Q: What does DFT (r2SCAN) give for ErNb4C5 (space group #87) (remark: 4f moments left out)?
A: The net magnetization is 0.0 μ_B/atom.

Task: estimate the DFT (r2SCAN) result for orthorhombic Ti<sub>2</sub>O<sub>3</sub>(OH)<sub>2</sub>·2H<sub>2</sub>O (space group Pmn2<sub>1</sub>).
Answer: net magnetization 0.0 μ_B/atom

Task: estimate the DFT (r2SCAN) result for cubic Cu<sub>4</sub>Li<sub>7</sub>Si<sub>4</sub> (space group P-43m).
Answer: net magnetization 0.0 μ_B/atom

Task: estimate the r2SCAN+rVV10 result for tetragonal AcLiSb<sub>2</sub>Se (space group P4/nmm).
Answer: net magnetization 0.0 μ_B/atom

Task: estimate the DFT (r2SCAN) result for cubic RhScH<sub>3</sub> (space group Pm-3m).
Answer: net magnetization 0.0 μ_B/atom

Q: What does DFT (r2SCAN) give for tetragonal Hg<sub>2</sub>SrK (space group P4/mmm)?
A: The net magnetization is 0.0 μ_B/atom.

Q: What does DFT (r2SCAN) give for monoclinic CsB(OH)<sub>4</sub>·2H<sub>2</sub>O (space group Cc)?
A: The net magnetization is 0.0 μ_B/atom.

Q: What does hybrid DFT (HSE06) give for monoclinic NbSe<sub>2</sub>Cl<sub>2</sub> (space group C2/m)?
A: The net magnetization is 0.0 μ_B/atom.

Task: estimate the r2SCAN+rVV10 result for orthorhombic TaTlS<sub>3</sub> (space group Pnma).
Answer: net magnetization 0.0 μ_B/atom

Task: estimate the r2SCAN+rVV10 result for orthorhombic InSCl (space group Pmmn).
Answer: net magnetization 0.0 μ_B/atom

Q: What does DFT (r2SCAN) give for monoclinic ScHO (space group P2<sub>1</sub>/c)?
A: The net magnetization is 0.0 μ_B/atom.

Task: estimate the DFT (r2SCAN) result for orthorhombic Mn<sub>3</sub>B<sub>4</sub> (space group Immm).
Answer: net magnetization 1.0 μ_B/atom

Task: estimate the r2SCAN+rVV10 result for Zr5Te4 (space group I4/m).
Answer: net magnetization 0.0 μ_B/atom

Task: estimate the hybrid DFT (HSE06) result for chalcopyrite magnesium germanium diarsenide.
Answer: net magnetization 0.0 μ_B/atom

Q: What does DFT (r2SCAN) give for orthorhombic Pt<sub>9</sub>Si (space group Cmmm)?
A: The net magnetization is 0.0 μ_B/atom.

Q: What does r2SCAN+rVV10 give for tetragonal ZrYSb (space group I4/mmm) (remark: the magnetic order is undecided)?
A: The net magnetization is 0.1 μ_B/atom.

Task: estimate the DFT (r2SCAN) result for chalcopyrite silver aluminum disulfide (space group I-42d).
Answer: net magnetization 0.0 μ_B/atom

Task: estimate the HSE06+D3 result for triclinic HgHCO<sub>3</sub> (space group P-1).
Answer: net magnetization 0.0 μ_B/atom

Task: estimate the DFT (PBE) result for orthorhombic RhAsO (space group P2<sub>1</sub>2<sub>1</sub>2<sub>1</sub>).
Answer: net magnetization 0.0 μ_B/atom

Q: What does DFT (r2SCAN) give for orthorhombic GeB<sub>5</sub>O<sub>7</sub>F<sub>3</sub> (space group Cmc2<sub>1</sub>)?
A: The net magnetization is 0.0 μ_B/atom.

Q: What does DFT (PBE) give for orthorhombic CoTa (space group Pmma)?
A: The net magnetization is 0.0 μ_B/atom.

Task: estimate the r2SCAN+rVV10 result for Nb2C (space group P-3m1).
Answer: net magnetization 0.0 μ_B/atom

Q: What does DFT (r2SCAN) give for orthorhombic titanium diphosphide (space group Pnma)?
A: The net magnetization is 0.0 μ_B/atom.

Q: What does DFT (r2SCAN) give for rhombohedral Ag<sub>2</sub>GeWO<sub>6</sub> (space group R3)?
A: The net magnetization is 0.0 μ_B/atom.